Simulation summary

* thallium calcium telluride (Tl₂Ca₂Te₃) in R3̄m: r2SCAN+rVV10 incompressibility 30 GPa
* Sc-Ni-Al compound ScNiAl in Imma: r2SCAN net spin moment 0.00 μB/atom
* TeSe₃ in P3₁21: r2SCAN+rVV10 mean atomic volume 28.8 Å^3/atom
* CaGe2O5 in P-1, interstitial H: the study of a defect (r2SCAN, against HSE06's band edges) defect formation energy at mid-gap under the most favorable growth conditions 0.27 eV